Computed values

According to rev-vdW-DF2, the dehydrogenation of CH3CH2OH* to CH3CH2O* by adsorbed N,N'-dimethylacetamidinate to form the adsorbed amidine on Co(0001) (HMe-amd: N,N'-dimethylacetamidine, Me-amd: N,N'-dimethylacetamidinate) has a O-H distance in the transition state (breaking bond) of 1.16 Å, a N-H distance in the transition state (forming bond) of 1.33 Å, a magnitude of the transition state's imaginary frequency (rigid slab) of 469 cm-1, a net Bader charge on the adsorbate in the transition state of -0.58 e and a zero-point correction to the forward barrier of -0.09 eV.
According to r2SCAN, O vacancy with added N near the amorphous HfO2/amorphous In3GaZn2O8 interface (0.5 Å into the amorphous In3GaZn2O8 from interface 2) (remark: one site in one model; a metastable level in HSE06; the glass itself may hold the carrier; the defect moves or rebonds away from this site; includes a wider rearrangement of the stack; the same calculation in HSE06 missed its lab check) has a transition level above valence band of amorphous In3GaZn2O8 (+5/+4) of 0.53 eV.
According to PBEsol on r2SCAN+rVV10 geometries, an orthorhombic (Pca2_1) ZrO2(001) ferroelectric capacitor with Ti-terminated TiB2(0001) electrodes at zero bias (8 cation planes thick, AlB2-type TiB2 strained to fit the film, abrupt single-domain model, polarization counted from cubic fluorite) (remark: the same calculation in r2SCAN+rVV10 missed its lab check; includes any change in the interface's bonding) has a change in the electron barrier on polarization switching (pointing away from the electrode minus toward it) of 0.32 eV.
At the r2SCAN+rVV10 level, centrosymmetric orthorhombic (Pbcn) Hf0.5Zr0.5O2 with Al dopants on 12.5% and W dopants on 6.25% of the metal sites (stress-free, one quasi-random Hf13Zr13Al4W2O64 cell) (remark: not checked against measurements) shows an energy relative to the polar Pca21 phase of -4.4 meV per formula unit.
According to optB88-vdW//rev-vdW-DF2, Mo(C6H6)2 adsorbate on Mo3Si(110), Si-terminated (remark: the same calculation in rev-vdW-DF2 missed its lab check on binding energies) has a harmonic free energy of adsorption at 10 Pa (200 °C) of 0.19 eV.
According to r2SCAN-D4/SMD//B3LYP-D4, the aqueous cleavage of the Ge-O bond of Ge(OH)3-OSiH3 (a cluster model of SiGe's oxide) by acid hydrolysis with H3O⁺ (6 further explicit waters, etchant at 1 mol/L, associative path) (remark: this method missed its lab check; probably too high, as the hydronium must stay beside the bond) has a Gibbs energy barrier at 25 °C (largest rise from the reactants or any minimum reached first) of 36.7 kJ/mol and a log10 of the Eyring rate per bond in s⁻¹ (25 °C, 1 mol/L of etchant) of 6.4.
According to G0W0@ωB97X-D3(BJ)//ωB97X-D3(BJ), gaseous Ir(allyl)(CO)3 (name: (allyl)tricarbonyliridium) (remark: not checked against measurements) has a binding energy of occupied level 7 (counted from the highest, with levels of like energy grouped) of 13.3 eV, a binding energy of occupied level 8 (counted from the highest, with levels of like energy grouped) of 14.3 eV, a binding energy of occupied level 9 (counted from the highest, with levels of like energy grouped) of 14.9 eV, a binding energy of occupied level 10 (counted from the highest, with levels of like energy grouped) of 15.7 eV, a binding energy of occupied level 11 (counted from the highest, with levels of like energy grouped) of 15.9 eV and a binding energy of occupied level 12 (counted from the highest, with levels of like energy grouped) of 16.1 eV.
At the rev-vdW-DF2 level, subsurface interstitial H under the Al-terminated γ-TiAl(110) surface (indices of the four-atom cell, the most weakly bound atom of an adsorbed layer of 10.2 H atoms/nm² (7 per cell), with the others left on the surface, most stable site 2.15 to 5 Å deep) (remark: this method missed its lab check on pure metals) shows an energy relative to H on the surface of 0.17 eV.
At the r2SCAN level, an O atom (bonded to 2 In and 1 Ga at 1.80 to 2.32 Å) in amorphous oxide of In and Ga in the atomic ratio 2:1 (defect-free, quenched sample 3) (remark: such values missed their lab check; a learned potential made the glass) shows a quadrupole coupling C_Q of ¹⁷O of 4.54 MHz and a field-gradient asymmetry η of 0.20.
At the PBEsol ΔSCF on r2SCAN+rVV10 geometries level, a C atom (in C13H17Hf; bonded to H, 2 C and Hf; one of 8 alike) of the adsorbed product of the step O-H* + Hf(MeCp)2Me(OMe) → O-Hf(MeCp)2Me* + MeOH on hydroxylated (-111) surface of monoclinic HfO2 with 2.3 terminal and 2.3 bridging OH groups per nm² (coverage 0.76 per nm²) (remark: not checked against measurements; the product may have lower forms) shows a core-level C 1s binding-energy shift (relative to C bonded to H, 2 C and Hf in gaseous Hf(MeCp)2Me(OMe), a mean over 4 such atoms) of -0.32 eV.
According to r2SCAN+rVV10, polar orthorhombic HfO2 (space group Pca2_1) with 6.25% of the cations replaced by Ca and 12.5% by Ta (stress-free, one quasi-random Hf26Ta4Ca2O64 cell, single domain, axis 1 the long one and 3 along the polarization as counted from fluorite) (remark: the atoms moved further after the cell was relaxed, which leaves some stress) has a clamped-ion piezoelectric constant e33 of 0.61 C/m², an internal-strain part of the piezoelectric constant e33 of -2.17 C/m² and a clamped-ion elastic constant C33 of 450 GPa.
At the r2SCAN+rVV10 level, the band of the O-H stretch of weakly hydrogen-bonded OH bonded to Si (2 modes per cell) at the reacting site before the step O-H* + O-MoOCl3* → (O)2MoOCl2* + HCl (earlier: MoOCl4 binds at O-H and loses Cl as HCl) on amorphous SiO2 surface model (OH coverage = 4.1 nm⁻²) (1.5 nm² cell) (remark: such values missed their lab check in r2SCAN+rVV10; one small patch, and a learned potential made the glass) shows a harmonic wavenumber of the band's lowest mode of 3736 cm-1 and a harmonic wavenumber of the band's highest mode of 3746 cm-1.
At the HSE06 level, the V_B–Si_B pair in cubic boron nitride (charge +1, spin 3/2, about Cs symmetry, nucleus: N with 3 B at 1.52 to 1.53 Å, 2.85 Å from the atom with the most spin, mean of 2 alike) shows an isotropic ¹⁴N hyperfine coupling a of 15.5 MHz, an axial ¹⁴N hyperfine coupling b (A∥ = a + 2b) of 12.2 MHz, a quadrupole coupling eQVzz/h of ¹⁴N of 2.96 MHz, a field-gradient asymmetry η of 0.05, a net spin on the atom (in its Voronoi cell) of 0.695 electrons and a net s spin on the atom (in its PAW sphere) of 0.025 electrons.
According to r2SCAN+rVV10, C/1T-SnS2 monolayer (single adatom) (remark: not checked against measurements; one such structure, met by chance) has an adsorption energy from the free atom, once it has entered or rearranged the surface of -4.352 eV.
According to HSE06 ΔSCF, an O atom (bonded to 2 Si at 1.63 to 1.70 Å with an angle of 132°; 1.6 Å from the defect's centre; 0.7 Å into the amorphous Si3N4 from the interface) at a regular Si atom (as a self-trapping site) (charge -2; 1.0 Å into the amorphous Si3N4 from the interface) in a stack of SiO2-on-Si3N4 structure (remark: atoms' shifts narrowly missed their lab check; one small model of the interface; a lower structure may be missing; includes this model's interface dipole) has a core-level O 1s binding-energy shift (relative to the mean line inside the amorphous SiO2 without the defect) of -2.49 eV.
According to PBE0-D3(BJ)//ωB97X-D3(BJ), the gas-phase ligand metathesis Ta(N(CH3)2)5 + BH3 → TaH(N(CH3)2)4 + BH2N(CH3)2 (remark: not checked against measurements) has a transition-state enthalpy at 298 K (relative to the separated reactants, singlet path, step 2 of 2) of -117.1 kJ/mol.
According to r2SCAN+rVV10 with HSE06 band edges, As on Zn's site in MgZnSe2 (space group P-4m2) (an ordered alloy) has a lowest stable charge of -1 e.
At the harmonic transition-state theory on RPBE//rev-vdW-DF2 level, HCl* + O* → OH* + Cl* on Ti5Si3 (0001), mixed Si–Ti terminated surface (remark: the program warned about an electronic state; an adsorbed atom has sunk below the surface) shows a log10 of the forward rate constant in s⁻¹ (200 °C, per site at unit coverages) of 12.0, a log10 of the forward rate constant in s⁻¹ (300 °C, per site at unit coverages) of 12.1 and a log10 of the forward rate constant in s⁻¹ (400 °C, per site at unit coverages) of 12.1.
According to r2SCAN+rVV10, interstitial B in AlSb (space group F-43m) has a Bader charge of the B atom (defect charge -2) of -2.23 e.
According to r2SCAN+rVV10, the reaction Cd(HCOO)* + F* + HCOOH(g) → Cd(HCOO)2* + HF(g) at a top Cd atom (originally bonded to 7 F) on (111) facet of CdF2 (1.50 nm² cell) (remark: not checked against measurements; a state may be metastable) has a reaction energy of the ligand's uptake of -0.28 eV.
According to HSE06 (relaxed in HSE06), interstitial oxygen in amorphous gallium zinc oxide (Ga:Zn = 1:1) (at a site where it rests at charge 0 as a peroxide ion, with O bonded to Ga at 1.92 Å, Ga at 1.93 Å, and O bonded to Zn at 2.04 Å, Zn at 2.13 Å) (remark: a learned potential made the glass; not checked against measurements, and a related check on crystals missed; the RPA puts such levels lower in energy; one site in one model; may include the glass's own relaxation; includes a lasting rearrangement of the glass) has a transition level below conduction band (0/-2) of 1.53 eV.
At the HSE06 level, the O_i–Zr_Ga pair in beta-gallia (in its lowest form at each charge) (remark: not checked against measurements) shows a change in formation energy at a hydrostatic volume change of -1.5% (charge -1, Fermi level at the valence band top) of 323 meV, a change in formation energy at a hydrostatic volume change of +1.5% (charge -1, Fermi level at the valence band top) of -313 meV, a change in formation energy at -2% biaxial strain in the (001) plane (charge -1, Fermi level at the valence band top) of 620 meV, a change in formation energy at +2% biaxial strain in the (001) plane (charge -1, Fermi level at the valence band top) of -714 meV, a change in formation energy at -1% strain under uniaxial stress along [100] (charge -1, Fermi level at the valence band top) of 56 meV and a change in formation energy at +1% strain under uniaxial stress along [100] (charge -1, Fermi level at the valence band top) of -59 meV.
At the B3LYP-D4/C-PCM level, the fourth transition state in the aqueous cleavage of the Si-N bond of Si(NHSiH3)F2-NHSiH3 (a cluster model of silicon nitride) by F⁻ with NH4⁺ (3 further explicit waters, etchant at 1 mol/L, its parts already together, associative path; at this point: Si-N breaks) shows a Si-N distance (bond to the leaving group) of 2.817 Å and a magnitude of the imaginary frequency of 84 cm-1.
According to LAK on r2SCAN geometries, an O atom (bonded to 1 Ga and 2 Zn; to 1 In, 1 Ga and 1 Zn without the defect; 3.77 Å from the defect) at an O vacancy (charge +2; the missing O was bonded to 2 Ga and 2 Zn; nearest metals Zn at 2.1 Å, Ga at 2.5 Å, Zn at 2.5 Å, Ga at 3.3 Å and Ga at 3.3 Å) in amorphous mixed oxide of indium, gallium and zinc in the atomic proportions 1:3:6 (remark: such values missed their lab check; a learned potential made the glass; includes a lasting rearrangement of the glass) has a quadrupole coupling C_Q of ¹⁷O of 4.18 MHz.
At the PBEsol on HSE06 geometries level, the O_N–B_Al pair in aluminum nitride (charge 0, spin 1/2, about Cs symmetry) shows a net spin on all the Al atoms of 0.28 electrons, a net spin on all the B atoms of 0.44 electrons, a net spin on all the N atoms of 0.28 electrons and a net spin on all the O atoms of 0.00 electrons.
According to harmonic transition-state theory on rev-vdW-DF2, the decomposition of surface-bound CH3OH to surface-bound CH2OH and H on Mo(110) with 7.1 coadsorbed CO per nm² (1.12 nm² cell) (remark: this method missed its lab check on clean surfaces' barriers) has a log10 of the forward rate constant in s⁻¹ (200 °C) of 5.6, a log10 of the forward rate constant in s⁻¹ (300 °C) of 6.8, a log10 of the forward rate constant in s⁻¹ (400 °C) of 7.6 and a log10 of the backward rate constant in s⁻¹ (300 °C, per site at unit coverages) of 6.4.
At the harmonic transition-state theory on optB88-vdW//rev-vdW-DF2 level, the reaction Hf(HN(CH3)2)CpN* → HfCpN* + HN(CH3)2* on Hf/N-terminated HfN(100) (remark: the same calculation in rev-vdW-DF2 missed its lab check on barriers) shows a log10 of the forward rate constant in s⁻¹ (200 °C) of 8.7, a log10 of the forward rate constant in s⁻¹ (300 °C) of 9.4, a log10 of the forward rate constant in s⁻¹ (400 °C) of 9.9 and a log10 of the backward rate constant in s⁻¹ (300 °C, per site at unit coverages) of 5.8.
According to harmonic transition-state theory on RPBE//rev-vdW-DF2, dissociation of adsorbed SiF2I2 into SiF2I* and I* on Si-terminated Mo5Si3(110) has a log10 of the backward rate constant in s⁻¹ (300 °C, per site at unit coverages) of -3.0 and a log10 of the reaction probability per collision from the gas (300 °C) of -10.6.
At the LC-ωPBE-D3(BJ)/SMD//B3LYP-D4 level, the aqueous oxidation of the Si-H bond of SiH2(GeH3)-H (a cluster model of SiGe) by H2SO5 (3 further explicit waters, etchant at 1 mol/L, its parts already together, one-step oxidation) (remark: this method missed its lab check; B3LYP-D4 and ωB97M-V disagree, so the saddle may be misplaced) shows a Gibbs energy barrier at 25 °C (largest rise from the reactants or any minimum reached first) of 160.2 kJ/mol and a log10 of the Eyring rate per bond in s⁻¹ (25 °C, 1 mol/L of preassociated etchant) of -15.3.
At the r2SCAN level, the S_i defect in titanium monocarbide (space group Fm-3m, no. 225) (another low site, S takes a site of C and pushes that atom out, S next to 6 Ti and 3 C, host C displaced off the lattice sites, 0.03 Å from the nearest ideal C site) (remark: rough, from a coarse k-mesh) shows a relaxation volume of 17.7 Å³.
According to r2SCAN with half a core hole, an O atom (neighbours Zn at 1.92 Å (which has 5 O), In at 2.14 Å (5 O), In at 2.28 Å (6 O), In at 2.44 Å (5 O)) in amorphous mixed oxide of indium, gallium and zinc in the atomic proportions 3:2:1 (defect-free, quenched sample 4, 1 eV broadening, energy scale calibrated to ZnO's measured peak) (remark: not checked against measurements; a learned potential made the glass) has a peak cross-section of the O K-edge absorption (1st of 4 peaks) of 1.08 Mb, a peak cross-section of the O K-edge absorption (2nd of 4 peaks) of 1.15 Mb, a peak cross-section of the O K-edge absorption (3rd of 4 peaks) of 0.66 Mb and a peak cross-section of the O K-edge absorption (4th of 4 peaks) of 0.44 Mb.
At the r2SCAN+rVV10 level, the band of the Ge-H stretch of GeH bonded to three Si (one mode per cell) at the reacting site before the step O-H* + HfCl4 → O-HfCl3* + HCl on Si0.5Ge0.5(100) with each dimer bearing OH at its Si end and H at its Ge end, on alternating sides from dimer to dimer along the row (1.2 nm² cell) (remark: one random arrangement of the alloy) shows a harmonic wavenumber of 2040 cm-1, an anharmonic wavenumber (Morse estimate) of 1958 cm-1 and a harmonic wavenumber with D in place of H of 1452 cm-1.